Calculated properties

* β-Si3N4, substitutional Ti impurity at the Si site adjacent to a substitutional B impurity at the Si site (Ti_Si–B_Si), charge -1, atom: Ti with 5 N at 1.85 to 2.77 Å, part of the defect: HSE06 ΔSCF on r2SCAN geometries (remark: such values missed their lab check, which had only other elements) core-level Ti 2p binding-energy shift (relative to Ti on Si's site at charge 0) -0.61 eV
* amorphous In-Ga-Zn-O (In:Ga:Zn = 2:2:1), mean spectrum of 8 random O atoms, pristine structure from quench run 8, 1 eV line broadening, absolute energy scale set by the measured peak of ZnO: r2SCAN with half a core hole (remark: not checked against measurements; a learned potential made the glass) peak cross-section of the O K-edge absorption (1st of 2 peaks) 0.90 Mb, peak cross-section of the O K-edge absorption (2nd of 2 peaks) 1.13 Mb
* thermal ALD of CoSi on Co/Si-terminated CoSi(100) from CoCp2, then SiH4, then H2, doses: 10 Pa for 2 s then 100 Pa for 10 s then 100 Pa for 10 s, with 5 s purges: a mean-field microkinetic model on RPBE//rev-vdW-DF2 (worse than guessing on published processes) (remark: this model missed its lab check; growth from the precursor alone may be false; the model has no sink for the precursor's carbon, so any that stays limits growth; no growth of CoSi; that may be false, as this functional puts deposition too far uphill) net Co growth per cycle (100 °C) 0.00 atoms/nm², net Si growth per cycle (100 °C) 0.00 atoms/nm², net Co growth per cycle (200 °C) 0.00 atoms/nm², net Si growth per cycle (200 °C) 0.00 atoms/nm², net Co growth per cycle (300 °C) 0.044 atoms/nm², net Si growth per cycle (300 °C) 0.087 atoms/nm²
* an antiparallel bilayer of GaSe-type AlS sliding from AbbA BaaB to AbbA CbbC stacking, sites lettered from the bottom, anions in capitals: rev-vdW-DF2 (remark: not checked against measurements) lattice constant (fixed at the lone layer's) 3.566 Å, peak interlayer shear stress (out of AbbA BaaB stacking) 267 MPa
* Si4O5N2 glass, reaction Si-N + H2 → Si-H + H-N of one molecule with one Si-N bond, molecule next to a bond of 1.73 Å taken as typical, not yet reacted, attacked Si having 2 O and 2 N neighbours, leaving N having 3 Si neighbours at 131° and 131° from the bond: r2SCAN+rVV10 (remark: a learned potential made the glass) Bader charge of the attacked Si 3.19 e, Bader charge of the leaving N -2.29 e, Bader charge of the molecule's attacking H -0.02 e, Bader charge of the transferred H 0.02 e
* amorphous In-Zn oxide (In:Zn = 1:2), O atom (bonded to 1 In and 3 Zn; 3.29 Å from the defect) at an O vacancy (charge 0; the missing O was bonded to 1 In and 3 Zn; nearest metals Zn at 1.5 Å, Zn at 1.7 Å, Zn at 1.8 Å, In at 2.8 Å and In at 2.9 Å): r²SCAN (remark: not checked against measurements; a learned potential made the glass; with the core hole its sign may differ) initial-state O 1s binding-energy shift (relative to its element's mean in the defect-free film) 0.45 eV, initial-state O 1s binding-energy shift (relative to the same atom without the defect) 0.00 eV
* N substituting for Si near the interface between HfO2 and Si(001), 2.1 Å inside the Si from interface 1, where its top (001) surface meets HfO2: HISS (remark: one site in one model; includes a wider rearrangement of the stack; its depth differs with its charge; the same calculation in HSE06 missed its lab check) transition level above valence band of Si (+1/0) 0.43 eV
* gas-phase abstraction Cu(P(CH3)3)Cp + OH → Cu(P(CH2)(CH3)2)Cp + H2O: r2SCAN-D4//ωB97X-D3(BJ) (remark: the same calculation in ωB97M-V missed its lab check on activation energies; the saddle lies below the separated products) activation enthalpy at 298 K (from separated reactants, doublet path) -82.9 kJ/mol
* Al(CH3CH(CH2)CH3)Br2(ads) → AlBr2(ads) + CH3CH(CH2)CH3(ads) on D0₂₃ ZrAl3(110) (Al-terminated): r2SCAN+rVV10//rev-vdW-DF2 (remark: the same calculation in rev-vdW-DF2 missed its lab check) activation barrier from the adsorbed reactant 0.38 eV, energy of the transition state relative to the gas-phase reactant -1.89 eV
* atomic O overlayer on TiSi(210) with mixed Si/Ti termination, axes b < c < a, 10.3 O atoms/nm²: rev-vdW-DF2 (remark: this method missed its lab check on pure metals) mean adsorption energy per O atom (O taken from gaseous H2O minus H2, negative if exothermic) -1.45 eV
* amorphous In-Ga-Zn-O (In:Ga:Zn = 1:4:1), 48 Ga atoms, defect-free quenched configuration #3: r²SCAN (remark: not checked against measurements; a learned potential made the glass) mean initial-state Ga 1s binding-energy shift (of the 31 bonded to 4 O, relative to the mean of all) 0.04 eV, mean initial-state Ga 1s binding-energy shift (of the 16 bonded to 5 O, relative to the mean of all) -0.04 eV
* charge-compensated Al-doped Hf0.75Zr0.25O2, space group Pbcn (No. 60), 6.25% cation-site doping, 1.56% of O sites vacant, σ = 0, single SQS configuration, Hf23Zr7Al2O63: r2SCAN+rVV10 (remark: not checked against measurements) shortest edge of the pseudocubic cell 4.924 Å, middle edge of the pseudocubic cell 5.161 Å, longest edge of the pseudocubic cell 5.623 Å